Computed values

zinc-blende CdTe (F-43m), Er<sub>Cd</sub> center by r2SCAN+rVV10 → Q<sub>Bader</sub>(Er), q = +1 1.77 e
Aurivillius-phase SrBi<sub>2</sub>Ta<sub>2</sub>O<sub>9</sub> (Cmc2<sub>1</sub>), Er<sub>Ta</sub> center by r²SCAN → Q<sub>Bader</sub>(Er), q = 0 2.20 e, Q<sub>Bader</sub>(Er), q = -2 2.18 e